Calculated properties

According to r²SCAN, orthorhombic Ti₃PdPt₂Ge₂Si (No. 38) (remark: doubtful: the average over energy may be far from the value at the Fermi level itself, and can even change the other way) has an electronic density of states near the Fermi level (within about 0.4 eV) of 0.596 states/eV per atom.